Calculated properties

According to r²SCAN, Co–Ge–B glass (75 at.% Co, 8 at.% Ge and 17 at.% B) (remark: a learned potential made the glass) has a density of 8.437 g/cm³, a mean coordination of 12.105, a mean bond length of 2.426 Å and a formation energy of 0.047 eV/atom.

According to r²SCAN+rVV10, Si-Al-O-N glass (cation ratio Si:Al = 95:5, N/(N+O) = 0.24) (remark: a learned potential made the glass) has a density of 2.50 g/cm³.

According to r²SCAN+rVV10, zinc aluminum oxide glass (Al/(Zn+Al) = 0.2) (remark: a learned potential made the glass) has a density of 4.965 g/cm³, a Young's modulus of 94.543 GPa, a mean coordination of the cations of 4.145, a mean bond length of 1.939 Å and a formation energy of -1.934 eV/atom.

According to r²SCAN+rVV10, BiZrO$_{x}$ glass (Bi:Zr = 60:40) (remark: a learned potential made the glass) has a density of 7.411 g/cm³, a Young's modulus of 67.506 GPa, a mean coordination of the cations of 5.595, a mean bond length of 2.211 Å and a formation energy of -2.335 eV/atom.

At the r²SCAN+rVV10 level, SiCaAlO$_{x}$ glass (Si:Ca:Al = 44:40:16) (remark: a learned potential made the glass) shows a density of 2.76 g/cm³.

According to r²SCAN+rVV10, titanium tellurium oxide glass (Te/(Ti+Te) = 0.43) (remark: a learned potential made the glass) has a density of 4.70 g/cm³.

At the r²SCAN+rVV10 level, TiBiNbO$_{x}$ glass (Ti:Bi:Nb = 51:40:9) (remark: a learned potential made the glass) shows a density of 6.36 g/cm³.

According to r²SCAN+rVV10, TaGeTiHfO$_{x}$ glass (Ta:Ge:Ti:Hf = 62:17:13:8) (remark: a learned potential made the glass) has a density of 6.498 g/cm³, a Young's modulus of 81.545 GPa, a mean coordination of the cations of 5.208, a mean bond length of 1.922 Å and a formation energy of -2.893 eV/atom.

At the r²SCAN level, W–Zr–Al glass (48 at.% W, 38 at.% Zr and 14 at.% Al) (remark: a learned potential made the glass) shows a density of 11.189 g/cm³, a mean coordination of 12.423, a mean bond length of 2.991 Å and a formation energy of 0.143 eV/atom.

At the r²SCAN level, HfFe glass (atomic ratio Hf:Fe = 75:25) (remark: a learned potential made the glass) shows a density of 12.7 g/cm³.

According to r²SCAN, Fe–Ta–B glass (72 at.% Fe, 9 at.% Ta and 19 at.% B) (remark: a learned potential made the glass) has a density of 8.719 g/cm³, a mean coordination of 12.16, a mean bond length of 2.512 Å and a formation energy of 0.029 eV/atom.

According to r²SCAN+rVV10, amorphous Ti88Sc12 oxide (remark: a learned potential made the glass) has a density of 3.91 g/cm³.

At the r²SCAN+rVV10 level, amorphous Sb2S3 (remark: a learned potential made the glass) shows a density of 4.03 g/cm³.

According to r²SCAN+rVV10, LaHfAlO$_{x}$ glass (La:Hf:Al = 41:40:19) (remark: a learned potential made the glass) has a density of 6.995 g/cm³, a Young's modulus of 110.390 GPa, a mean coordination of the cations of 6.155, a mean bond length of 2.240 Å and a formation energy of -3.670 eV/atom.

At the r²SCAN level, amorphous Fe64P20Ta16 (remark: a learned potential made the glass) shows a density of 9.24 g/cm³.

According to r²SCAN+rVV10, amorphous Hf36Ta29Al18Zr17 oxide (remark: a learned potential made the glass) has a density of 7.533 g/cm³, a Young's modulus of 141.885 GPa, a mean coordination of the cations of 5.975, a mean bond length of 2.037 Å and a formation energy of -3.409 eV/atom.

According to r²SCAN+rVV10, HfLaTaO$_{x}$ glass (Hf:La:Ta = 46:39:15) (remark: a learned potential made the glass) has a density of 7.912 g/cm³, a Young's modulus of 106.242 GPa, a mean coordination of the cations of 6.551, a mean bond length of 2.263 Å and a formation energy of -3.665 eV/atom.

At the r²SCAN+rVV10 level, TaLaPbO$_{x}$ glass (Ta:La:Pb = 53:29:18) (remark: a learned potential made the glass) shows a density of 7.556 g/cm³, a Young's modulus of 72.411 GPa, a mean coordination of the cations of 6.137, a mean bond length of 2.238 Å and a formation energy of -3.093 eV/atom.

At the r²SCAN+rVV10 level, SiBZnO$_{x}$ glass (Si:B:Zn = 63:22:15) (remark: a learned potential made the glass) shows a density of 2.52 g/cm³.

According to r²SCAN+rVV10, Ge–Te glass (47 at.% Ge and 53 at.% Te) (remark: a learned potential made the glass) has a density of 5.51 g/cm³.

According to r²SCAN+rVV10, indium aluminum oxide glass (Al/(In+Al) = 0.4) (remark: a learned potential made the glass) has a density of 5.53 g/cm³.

At the r²SCAN+rVV10 level, Al-Hf-O-N glass (cation ratio Al:Hf = 55:45, N/(N+O) = 0.46) (remark: a learned potential made the glass) shows a density of 6.74 g/cm³.

According to r²SCAN+rVV10, amorphous Ga29In29Sn29Zn13 oxide (remark: a learned potential made the glass) has a density of 6.30 g/cm³.

According to r²SCAN, amorphous Fe61Ta20Cr19 (remark: a learned potential made the glass; some cells are partly ordered) has a density of 10.0 g/cm³.

At the r²SCAN level, amorphous Co79P11Nb10 (remark: a learned potential made the glass) shows a density of 8.49 g/cm³.

At the r²SCAN+rVV10 level, Ga–Ge–Te glass (22 at.% Ga, 25 at.% Ge and 53 at.% Te) (remark: a learned potential made the glass) shows a density of 5.36 g/cm³.

At the r²SCAN+rVV10 level, amorphous Ge56Ti44 oxide (remark: a learned potential made the glass) shows a density of 3.822 g/cm³, a Young's modulus of 69.143 GPa, a mean coordination of the cations of 4.588, a mean bond length of 1.820 Å and a formation energy of -2.391 eV/atom.

According to r²SCAN+rVV10, Sb–Se glass (36 at.% Sb and 64 at.% Se) (remark: a learned potential made the glass) has a density of 5.14 g/cm³.

According to r²SCAN+rVV10, amorphous In58Sn33Ga9 oxide (remark: a learned potential made the glass) has a density of 6.67 g/cm³.

At the r²SCAN+rVV10 level, Ge–Sb–Te–Se glass (40 at.% Ge, 26 at.% Sb, 14 at.% Te and 20 at.% Se) (remark: a learned potential made the glass) shows a density of 5.403 g/cm³, a Young's modulus of 33.179 GPa, a mean coordination of 3.097, a mean bond length of 2.632 Å and a formation energy of 0.024 eV/atom.

At the r²SCAN+rVV10 level, Zn-In-Sn-O glass (cation ratio Zn:In:Sn = 43:33:24) (remark: a learned potential made the glass) shows a density of 6.34 g/cm³.

At the r²SCAN level, Co–Fe–Al–Nb glass (50 at.% Co, 21 at.% Fe, 17 at.% Al and 12 at.% Nb) (remark: a learned potential made the glass; some cells are partly ordered) shows a density of 7.56 g/cm³.